Sc4Ru2LiCu in P4/nmm, 2 + 2 superlattice by r2SCAN+SOC → density of states within about 0.4 eV of the Fermi level 0.566 states/eV per atom
hcp gold in P6₃/mmc by HISS → density of states within about 0.4 eV of the Fermi level 0.233 states/eV per atom, shear modulus (Hill average) 31.40 GPa, Young's modulus (Hill average) 88.01 GPa, elastic constant C11 198.6 GPa, elastic constant C12 139.0 GPa, elastic constant C13 112.5 GPa; vs expt.: Au (Fm-3m): shear modulus = 27 GPa (approximate value); Au (fcc, Fm-3m): Young's modulus = 80 GPa (298 K)
Ca₂Rh₂SiGeN₂ in P4mm, 1/1 superlattice by r2SCAN meta-GGA → density of states within about 0.4 eV of the Fermi level 0.192 states/eV per atom
HfTiTe₄ in P2/m by r2SCAN-L → density of states within about 0.4 eV of the Fermi level 0.425 states/eV per atom
Sc4Ag2MgCu in C2/m, 2 + 2 superlattice by rMS-RPBEl → density of states within about 0.4 eV of the Fermi level 0.811 states/eV per atom
Ti₆AlSn in P6̄m2, 1/1 superlattice by r2SCAN+SOC → density of states within about 0.4 eV of the Fermi level 0.980 states/eV per atom
BaSrFeRuO₆ in F4̄3m, 1/1 superlattice by DFT (PBEsol) (remark: not the ground state; doubtful: two programs disagree under PBEsol) → density of states within about 0.4 eV of the Fermi level 0.671 states/eV per atom, spin polarisation near the Fermi level 29.17 %, largest spin moment on one atom 3.612 μB
AuMnS2 in P2/c by DFT-LDA → density of states within about 0.4 eV of the Fermi level 0.466 states/eV per atom, spin polarisation near the Fermi level -54.63 %, largest spin moment on one atom 1.927 μB
NbMoSe₄ in P3m1, 3/3 superlattice by r2SCAN+D3(BJ) → density of states within about 0.4 eV of the Fermi level 0.373 states/eV per atom
Y₂CrFeIn in Pmmm, 1/1 superlattice by DFT (PBEsol) → density of states within about 0.4 eV of the Fermi level 0.973 states/eV per atom, shear modulus (Hill average) 39.05 GPa, Young's modulus (Hill average) 101.6 GPa, Poisson's ratio (Hill average) 0.301, longitudinal speed of sound in a polycrystal 4.593 km/s, transverse speed of sound in a polycrystal 2.452 km/s
TaMoRh₂ in P4/mmm, 1/1 superlattice by DFT-LDA → density of states within about 0.4 eV of the Fermi level 0.728 states/eV per atom
HfZrSi₂Se₈ in I4̄ by DFT (PBEsol) → density of states within about 0.4 eV of the Fermi level 0.186 states/eV per atom
Ag₂Au in P3̄m1 by SCAN+rVV10 → density of states within about 0.4 eV of the Fermi level 0.260 states/eV per atom
LaAuInGa₂ in Imm2 by HISS → density of states within about 0.4 eV of the Fermi level 0.216 states/eV per atom
HfTiO in P2/m, 1/1 superlattice by DFT (PBEsol) → density of states within about 0.4 eV of the Fermi level 0.389 states/eV per atom
LuScSe₄ in P4/nmm, 2/2 superlattice by DFT (PBEsol) → density of states within about 0.4 eV of the Fermi level 0.167 states/eV per atom
Ni₄In₃Sn₃ in P2/c, 2/2 superlattice by SG4 → density of states within about 0.4 eV of the Fermi level 0.407 states/eV per atom
KDyO₂ in R3̄m by PBEsol+SOC (remark: doubtful) → density of states within about 0.4 eV of the Fermi level 1.173 states/eV per atom
RhAuCd₂In₂ in P4mm, 3/3 superlattice by DFT (PBEsol) → density of states within about 0.4 eV of the Fermi level 0.439 states/eV per atom
CdHgTe2 in P4/nmm, 4 + 4 superlattice by DFT (PBEsol) → density of states within about 0.4 eV of the Fermi level 0.493 states/eV per atom
TiPtIn in P6₃/mmc by r2SCAN meta-GGA → density of states within about 0.4 eV of the Fermi level 0.681 states/eV per atom
WRu3Al2 in Cmmm by r2SCAN meta-GGA → density of states within about 0.4 eV of the Fermi level 0.235 states/eV per atom
Hf6Ge2N in P-31m by DFT (PBEsol) → density of states within about 0.4 eV of the Fermi level 0.725 states/eV per atom, highest zone-centre vibration of the computed cell 408.1 cm⁻¹
NbVRu4Zn2 in P4/mmm, 1 + 1 superlattice by AM05 → density of states within about 0.4 eV of the Fermi level 0.667 states/eV per atom
Hf₃Zr₃MnInBi in P3, 2/2 superlattice by v2-sregTM → density of states within about 0.4 eV of the Fermi level 1.001 states/eV per atom
Fe2CoNi2Ir7 in Cmm2, 2 + 2 superlattice by HSEsol → density of states within about 0.4 eV of the Fermi level 0.579 states/eV per atom, spin polarisation near the Fermi level 6.05 %, largest spin moment on one atom 3.461 μB
Ti4ZnRh in P4/mmm, 1 + 1 superlattice by HSE06 hybrid DFT → density of states within about 0.4 eV of the Fermi level 0.414 states/eV per atom
Ti₄CO₂N in P4/mmm, 1/1 superlattice by HSE06 hybrid DFT → density of states within about 0.4 eV of the Fermi level 0.388 states/eV per atom
Hf₂Nb₂C₂SeS in P3m1, 2/2 superlattice by mBEEF → density of states within about 0.4 eV of the Fermi level 0.319 states/eV per atom
Ca4Pt4ZnCd in Pmmn, 2 + 2 superlattice by r2SCAN+SOC → density of states within about 0.4 eV of the Fermi level 0.375 states/eV per atom
CdTe (cadmium telluride) in P6₃/mmc by SG4 → density of states within about 0.4 eV of the Fermi level 0.283 states/eV per atom
Ti₄Sn₂CP in P3̄m1, 1/1 superlattice by WC → density of states within about 0.4 eV of the Fermi level 0.605 states/eV per atom